1. Al2 Fe3 Si1 in #194, (10-10) surface plane, 4.1 Å slab: HISS calculated energy gap 0.00 eV
2. Hf2 Ir1 O8 W1 in #35: r²SCAN-L calculated energy gap 0.00 eV
3. Al1 Mg5 Pt6 in #71: r²SCAN+SOC calculated energy gap 0.00 eV
4. Mo5 Ta6 W1 in #71: BEEF-vdW calculated energy gap 0.00 eV